DFT results

formula; system; theory; remark; length of the shortest adsorbate-to-surface S-Zr bond [angstrom]; shortest donor-H-to-acceptor distance in S-H···O hydrogen bonds from the adsorbate [angstrom]; largest Δd(S-H) on adsorption [angstrom]
H2S adsorbed on hydroxylated monoclinic ZrO2(-111), with 4.5 bridging OH per nm²; coverage 0.75 per nm², intact; r²SCAN+rVV10; at best metastable, as a reacted form is lower in r2SCAN+rVV10; 2.92; 1.97; 0.021